First-principles data

Ag7AuGa2Sb (space group Cm) by HSE06 (remark: doubtful) -> ΔE_mix vs. C2/m Au8Ga2Sb and C2/m Ag8Ga2Sb -11.95 meV per atom